DFT results

Task: estimate the rev-vdW-DF2 result for an ordered monolayer of the carboxylic acid C7H6O2 (R-COOH → RCOO* + ½ H2, R = phenyl) on bare (111)-oriented rhodium surface (molecules packed at 3.22 per nm², 1 to a cell) (remark: not checked against measurements).
Answer: reaction energy per molecule (from the uncoated surface and the gas, negative if favourable) -1.09 eV, reaction energy per area (from the uncoated surface and the gas, negative if favourable) -3.5 eV/nm² and work function of the uncoated surface 5.46 eV

Q: What does r²SCAN+rVV10 give for the band of the rock of CH3 bonded to N (mixed with the antisymmetric N-C stretch of CH3 bonded to N; the 3rd highest in wavenumber of 3 such; one mode per cell) at the reacting site after the step Ge-H* + SiMe3(NMe2) → Ge-NMe2* + SiHMe3 on Ge(100)-(2×1), with one H on each dimer atom (1.3 nm² cell) (remark: the product may have lower forms)?
A: The share of the named motion in the band is 65 %.

Task: estimate the r²SCAN+rVV10 result for polar Pca2₁ Hf$_{0.5}$Zr$_{0.5}$O$_2$ containing Cr on 18.8% of cation sites together with compensating O-site vacancies on 4.69% of O sites (unstressed, one Hf$_{13}$Zr$_{13}$Cr$_6$O$_{61}$ SQS, uniform polarization inversion, SA-type oxygen displacement across the cation planes, Pbcm structure on the path) (remark: an electronic state is unsure).
Answer: mean travel of the anions relative to the cations 0.849 Å and effective charge of an anion over its travel -2.04 e

Q: What does ωB97M-V//ωB97X-D3(BJ) give for the gas-phase proton-transfer reaction RuF5 + HBr → RuBrF4 + HF?
A: The Eckart tunneling factor at the highest transition state (100 °C) is 1, the Eckart tunneling factor at the highest transition state (200 °C) is 1, the Eckart tunneling factor at the highest transition state (300 °C) is 1 and the Eckart tunneling factor at the highest transition state (400 °C) is 1.

Task: estimate the r²SCAN result for N on O's site near the interface of amorphous SiO2 on amorphous InGaZnO4 (5.5 Å into the amorphous SiO2 from interface 1, at a site bonded to 2 Si) (remark: one site in one model; shallow levels aren't counted; a charge that is stable in HSE06 wasn't tried in r2SCAN).
Answer: stable charge with the Fermi level at the VBM of amorphous InGaZnO4 2 e and stable charge with the Fermi level at the CBM of amorphous InGaZnO4 0.00 e

Q: What does LAK on r²SCAN geometries give for an H atom (neighbours Ga at 1.67 Å (which has 3 O), Ga at 1.97 Å (4 O); nearest O at 2.50 and 2.51 Å) at an O vacancy holding one H (charge 0; as H on metal; the missing O was bonded to 3 Ga; nearest metals Ga at 1.5 Å, Ga at 1.7 Å, Ga at 2.7 Å, Ga at 2.8 Å and Ga at 3.4 Å) in non-crystalline Ga$_2$O$_3$ (remark: a learned potential made the glass; this form is never the stable one in HSE06)?
A: The net s spin on the atom (in its PAW sphere) is 0.038 electrons.

Q: What does r²SCAN+rVV10 give for an N atom (bonded to 2 C and Hf, and to Mg of the surface; one of 3 alike) of intact adsorbed Hf(NEtMe)4 on clean (100) surface of MgO (surface concentration Γ = 0.71 nm⁻²)?
A: The bond length N-C is 1.46 Å, the bond length N-Hf is 2.14 Å, the bond length N-Mg (to the surface) is 2.46 Å and the height above the adsorbate-free surface's top heavy atom is 2.6 Å.

Q: What does HSE06 give for interstitial H adjacent to F on the O site in ferroelectric orthorhombic HfO$_2$ (charge -1, spin 1/2, on the O site with 3 Hf at a mean 2.10 Å, about C1 symmetry, nucleus: H with 3 Hf at 1.98 to 2.19 Å, 1 F at 2.09 Å and 1 O at 2.22 Å, part of the defect, 1.98 Å from the atom with the most spin) (remark: this charge is never the stable one; the electron may be partly the host's own)?
A: The isotropic ¹H hyperfine coupling a is -20.8 MHz, the axial ¹H hyperfine coupling b (A∥ = a + 2b) is 5.88 MHz, the net spin on the atom (in its Voronoi cell) is 0.087 electrons, the net s spin on the atom (in its PAW sphere) is -0.005 electrons and the net p spin on the atom (in its PAW sphere) is 0.002 electrons.

Q: What does DD-r²SCAN give for interstitial H in zinc-blende ZnS in F-43m (net spin 0 μB at charge +1 and 1 μB at charge 0) (remark: a lower electronic state was found; one charge is never the lowest (negative U); one vibration describes it poorly; such values missed their lab check)?
A: The Huang Rhys factor (charge +1, from the geometry of charge 0) is 120, the effective phonon energy (charge +1, along the +1/0 configuration coordinate) is 27 meV and the effective phonon energy (charge 0, along the +1/0 configuration coordinate) is 27 meV.

Q: What does LAK ΔSCF on r²SCAN geometries give for a Zn atom (with a share of the trapped electrons; neighbours O at 1.97, 2.04 and 2.16 Å; nearest metal In at 2.61 Å; 3.68 Å from the defect) at an O vacancy holding one H (charge -1; as H on metal; the missing O was bonded to 2 In and 2 Zn; nearest metals Zn at 1.8 Å, In at 2.3 Å, In at 2.4 Å, Zn at 2.7 Å and Zn at 3.6 Å) in amorphous In-Zn oxide (In:Zn = 1:5) (remark: not checked against measurements; a learned potential made the glass; it may ionize in a larger cell; metals trap two of the electrons, and in HSE06 such forms are almost never as stable as charge +1; without the cell's charged background, about 0.2 eV higher per unit of positive charge)?
A: The core-level Zn 2p binding-energy shift (relative to its element's mean in the defect-free film) is -0.04 eV.

Task: estimate the HSE06 on r²SCAN geometries result for an H atom (neighbours Zn at 1.61 Å (which has 3 O), Zn at 2.12 Å (5 O), In at 2.26 Å (5 O); nearest O at 2.52 and 2.61 Å) at an O vacancy with one H 2.1 Å away (charge -1; as H on metal; the missing O was bonded to 2 Ga and 1 Zn; the metals nearest to the vacant site are Ga at 1.6 Å, Zn at 1.9 Å, Ga at 1.9 Å, Ga at 2.7 Å and Zn at 3.4 Å) in non-crystalline In–Ga–Zn oxide with [In]:[Ga]:[Zn] = 2:1:1 (remark: such values missed their lab check, which had only other elements; a learned potential made the glass; it may ionize in a larger cell; metals trap two of the electrons, and in HSE06 such forms are almost never as stable as charge +1).
Answer: quadrupole coupling C_Q of ²H 0.047 MHz and field-gradient asymmetry η 0.43

Q: What does HSE06-D3(BJ)//r²SCAN+rVV10 give for the reaction O-SiH2(NEt2)* + OH → O-SiH2(NEtCHMe)* + H2O (hydrogen abstraction by a radical; following O-H* + SiH2(NEt2)2 → O-SiH2(NEt2)* + HNEt2; the grafted Si is bonded to one O of the surface) on (101)-oriented alpha-cristobalite SiO$_2$ with a silanol number of 4.9 OH/nm2 (all single silanols) (calculated in a cell of 1.63 square nanometers) (remark: not checked against measurements)?
A: The reaction energy (from the separated reactants to the separated products) is -1.12 eV, the reaction energy (from the separated reactants to the adsorbed products, before desorption) is -1.34 eV and the desorption energy of the gaseous product is 0.22 eV.

Task: estimate the harmonic transition-state theory on RPBE//rev-vdW-DF2 result for the reaction Mo(CH2CHCH2)Cp(CO)2* → Mo(CH2CHCH2)Cp(CO)* + CO* on Mo(321) precovered with 10.8 O per nm² (1.67 nm² cell) (remark: an adsorbed state may be short-lived; it may split as it lands; the barrier may be far too high, as the path may not begin at the reactant's lowest pose; the saddle has no imaginary mode on a rigid slab; may be too fast, as any rise to the separated fragments isn't counted; the reactant is unbound in this method, so this means little).
Answer: log10 of the forward rate constant in s⁻¹ (200 °C) -23.1, log10 of the forward rate constant in s⁻¹ (300 °C) -17.4 and log10 of the forward rate constant in s⁻¹ (400 °C) -13.4

Q: What does r²SCAN give for an In atom (bonded to 6 O; 3.04 Å from the defect) at interstitial H (charge -1; as a hydroxyl; nearest metals Zn at 2.4 Å, In at 2.5 Å, Zn at 2.7 Å, In at 2.9 Å and In at 3.0 Å) in non-crystalline In–Ga–Zn oxide with [In]:[Ga]:[Zn] = 2:1:2 (remark: such values missed their lab check, which had only other elements; a learned potential made the glass; it may ionize in a larger cell; metals trap two of the electrons, and in HSE06 such forms are almost never as stable as charge +1)?
A: The quadrupole coupling C_Q of ¹¹⁵In is -187 MHz and the field-gradient asymmetry η is 0.35.

Q: What does optB88-vdW//rev-vdW-DF2 give for the reaction Ru(cymene)(tmm)* → Ru(CH2C(CH)CH2)(cymene)* + H* on Ru(0001) precovered with 7.5 O per nm² (1.59 nm² cell, cymene: p-cymene, tmm: trimethylenemethane) (remark: the same calculation in rev-vdW-DF2 missed its lab check on clean surfaces' barriers; any barrier to entering the layer is left out)?
A: The energy of the transition state relative to the gas-phase reactant is -1.14 eV.

Q: What does HISS give for a Ga dangling bond (backed by three N) with added Cl near the interface of SiO2 on the polar faces of Al0.25Ga0.75N (0.6 Å into the Al0.25Ga0.75N from interface 1, the metal face, (0001), of Al0.25Ga0.75N against SiO2) (remark: one site in one model; the site was built around H, so may be tight; a lower structure may be missing; the passivant doesn't stay bonded at the defect; the defect moves or rebonds away from this site; not checked against measurements)?
A: The binding energy (positive if bound) relative to a free Cl atom (charge 0 before and after) is 3.84 eV, the binding energy (positive if bound) relative to a free Cl atom (Fermi level at the VBM of Al0.25Ga0.75N) is 0.27 eV, the binding energy (positive if bound) relative to a free Cl atom (Fermi level at mid-gap of Al0.25Ga0.75N) is 2.57 eV and the binding energy (positive if bound) relative to a free Cl atom (Fermi level at the CBM of Al0.25Ga0.75N) is 3.49 eV.